Simulation summary

When an interstitial C atom close to the interface between SiO2 and 4H-SiC(1-100) (1.0 Å into the amorphous SiO2 from interface 2, bonded to 1 C + 1 O at charge +2, bonded to 1 C + 1 O + 1 Si at charge -2) is calculated with HISS (remark: one site in one model; one charge is only metastable; includes a wider rearrangement of the stack; the defect moves or rebonds away from this site; not converged with the cell's size; the same calculation in HSE06 missed its lab check), the 0/-1 trap level above the valence band edge of 4H-SiC is 4.40 eV.